Crystal & Symmetry & System & Theory & Remark & Result & lab value \\
\hline
GeSb2Se4 & - & Cl substituting for Se (next to 3 Ge) in a sheet, 1 in 16 & DFT (r2SCAN) & doubtful: the moment doesn't fit the electron count, so bands are partly filled on this k-mesh & net spin moment of the cell 0.556 μB; largest spin moment on one atom 0.024 μB & - \\
tetragonal lead(II) titanate & P4mm & - & DFT-PBEsol & - & mean electronic relative permittivity 7.192; long-wavelength refractive index (mean over directions) 2.682 & electronic permittivity = 6.25, refractive index = 2.6977 (at 589 nm) \\
intermetallic CuAl$_{4}$ & I4/mmm & Fe on the Cu site (FeCu), 1 in 5 & DFT-PBE & doubtful & density of states within about 0.4 eV of the Fermi level 0.371 states/eV per atom & - \\
ZrHfS$_{2}$Se$_{2}$ & Pm & Br on the Se site (BrSe) (next to 2 Hf and 1 Zr), 1 in 8 & PBE+D3(BJ) & - & substitution energy -0.42 eV & - \\
ZrN & P63/mmc & (11-20) surface, 11.1 Å film & DFT-PBEsol & - & mean distance to the nearest neighbour 2.200 Å; distance between the film's outermost nuclei 9.355 Å; shortest distance between two atoms 2.080 Å & - \\
intermetallic Mg$_{3}$Ag & Immm & - & DFT-PBE & - & density 3.679 g/cm³; mean distance to the nearest neighbour 2.863 Å; lattice constant a 3.442 Å; lattice constant b 4.863 Å; lattice constant c 9.749 Å; mean distance from Mg to its 12 nearest neighbours 3.129 Å & - \\
osmium ruthenium boride (OsRu$_{3}$B$_{8}$) & Amm2 & neutral B-on-Ru antisite defect (BRu) (site 2 of 2), 36-atom cell & DFT (LDA) & - & mean outward shift of the defect site's first shell of neighbours -0.071 Å; largest shift of a host atom 0.122 Å & - \\
intermetallic CoRhAl & P3m1 & - & DFT-PBEsol & - & volume 12.6 Å³/atom & - \\
SnGe4Si & P3m1 & neutral Sn-on-Ge antisite (next to 3 Ge and 1 Sn), 24-atom cell & DFT (r2SCAN) & - & density of states within about 0.4 eV of the Fermi level 0.051 states/eV per atom & - \\
InN (indium mononitride) & - & (11-20) film, about 7 Å thick & RPBE & - & theoretical smallest direct gap 0.686 eV & - \\
LiMoC2 & R-3m & (11-20) surface, 7.7 Å film & DFT-PBEsol & - & density of states within about 0.2 eV of the Fermi level 0.269 states/eV per atom & - \\
CuO (copper monoxide) & P4$_{2}$/mmc & H on the O site (HO), 1 in 16 & DFT (r2SCAN) & - & substitution energy 2.07 eV & - \\
Pt$_{3}$Se$_{4}$Te$_{2}$ & P3m1 & sheet, 1 layer & DFT (r2SCAN) & doubtful & work function 4.86 eV & - \\
Bi₂SSeTe & R3m, rhombohedral & freestanding sheet, 3 layers & HSE06@PBE & - & theoretical smallest direct gap 0.511 eV & - \\
2H-WSSe & - & sheet, 1 layer & r2SCAN+rVV10 & doubtful & hole mass (harmonic mean over directions) 0.438 m_e & - \\
Pt2Si & I4/mmm & (101) surface, 9.9 Å film & DFT (r2SCAN) & - & density of states within about 0.2 eV of the Fermi level 0.299 states/eV per atom & - \\